Simulation summary

An O atom (bonded to 2 In and 1 Ga at 1.80 to 2.16 Å) in a-InGaZnO4 (cooling rate 3 K/ps) (no defects, quench #7) was studied in HSE06 on r2SCAN geometries (remark: such values missed their lab check; a learned potential made the glass), where its ¹⁷O QCC (C_Q) equals 5.44 MHz.